Computed values

compound; symmetry; system; functional; remark; result
BaPdS2; -; slab cut parallel to the (110) plane, ca. 11 Å thick; HSEsol; -; computed smallest direct gap 1.486 eV
Sn4Ge4TeSSe6; Pm; -; DFT-r2SCAN; doubtful: the cell and its end members may not have kept one structure; energy of mixing from Sn2Ge2SSe3 and Sn2Ge2TeSe3 in the R3m structure 2.735 meV/atom